First-principles data

[r2SCAN+rVV10] short-circuited LaNiO₃/BaTiO₃/LaNiO₃ (001) capacitor with a tetragonal P4mm film and LaO-terminated electrodes, 17 cation planes thick, ending in TiO2, cubic perovskite LaNiO3 strained to fit the film, abrupt single-domain model (remark: the same calculation in HSE06 missed its lab check; carriers spilled into the film in r2SCAN+rVV10, so barriers and fields reflect a pinned band edge, not the interface): conduction-band offset from the electrode Fermi level (P away from the interface) = 0.39 eV, n-type SBH (polarization into the interface) = -0.31 eV, hole Schottky barrier height with polarization pointing away from the interface = 1.81 eV, depth of the valence-band maximum below the electrode Fermi level (P toward the interface) = 2.52 eV
[DFT (PBEsol)] B4 Al₀.₆₇Sc₀.₃₃N with 2.08% P occupancy of the anion site, stress-free, one quasi-random Al32Sc16PN47 cell, single domain (remark: not checked against measurements): e33 piezoelectric coefficient = 2.61 C/m², e31 piezoelectric coefficient = -0.73 C/m², e15 piezoelectric coefficient = -0.24 C/m², thin-film piezoelectric stress constant e31,f (clamped) = -2.47 C/m²
[r2SCAN+rVV10] 5-atom Ta cluster adsorbed on Si(111) whose top Si atoms each carry one CH₃, lowest form found, unreacted with the surface (remark: this method missed its lab check; may include a change of the surface itself; rests on an intact structure that is metastable against reacting with the surface): binding energy per atom relative to isolated adatoms (positive = bound) = 4.41 eV, adatom detachment energy (one atom, final state an isolated adatom) = 6.21 eV
[HSE06 hybrid DFT] wurtzite AlN (P63mc), Hf migration by the vacancy mechanism, path: the lowest for long-range travel, on Al's site, paired with a vacancy of Al, charge -2 (remark: a rival form or path lies close; not checked against measurements): lowest eigenvalue of the saddle-point elastic dipole tensor relative to the orientation-averaged ground state (positive for lattice expansion) = -7.9 eV, ΔP2 (ΔP1 ≤ ΔP2 ≤ ΔP3), principal values of the saddle-point elastic dipole minus the orientation-averaged ground-state dipole, positive = expansive = 1.3 eV, largest eigenvalue of ΔPij = Pij(saddle) − ⟨Pij(ground state)⟩ averaged over orientations (positive for lattice expansion) = 17.9 eV
[r2SCAN + Boltzmann transport with a constant mean free path] Mg₃FeAl₉Si₅ (P6̄2m), r2SCAN structure (remark: this method missed its lab check): ordinary RH (B ∥ a, B → 0, 295 K) = 5.96 ×10⁻¹⁰ m³/C, low-field ordinary Hall coefficient RH at 295 K for B ∥ c = -5.01 ×10⁻¹⁰ m³/C, low-field ordinary Hall constant at 295 K, averaged over field directions (positive if hole-like) = 2.30 ×10⁻¹⁰ m³/C
[r2SCAN+rVV10] fluorinated anatase TiO2(001), with 4.7 terminal F per nm², etch step HF(g) → F (on 1 Ti) + H (on 1 O) (HF splitting its H-F bond, starting over Ti and O), 1.28 nm² cell: Bader charge of the reacting Ti atom at the transition state = 2.37 e, Bader charge of the reacting O atom at the transition state = -1.14 e, Bader charge of the reacting F atom at the transition state = -0.72 e, Bader charge of the reacting H atom at the transition state = 0.71 e
[r2SCAN on HSE06 geometries] monoclinic zirconium oxide, point defect Nᵢ, charge +2, spin 1/2, about C1 symmetry, nucleus: N with 2 O at 1.35 to 1.36 Å and 3 Zr at 2.41 to 2.93 Å, part of the defect and with the most spin (remark: in a test radical the isotropic part was over 25% off the all-electron value): ¹⁴N isotropic hyperfine coupling constant = 61.4 MHz, ¹⁴N anisotropic hyperfine constant b (A∥ = a + 2b) = 42.3 MHz
[ωB97M-V//ωB97X-D3(BJ)] gaseous Fe(iPr-amd), name: (N,N'-diisopropylacetamidinato)iron (remark: not checked against measurements): anion VDE = 0.67 eV